Calculated properties

| Crystal | Theory | Spin magnetization μ₀M [T] |
|---|---|---|
| full-Heusler Co2CrSi | r²SCAN + SOC | 1.07 |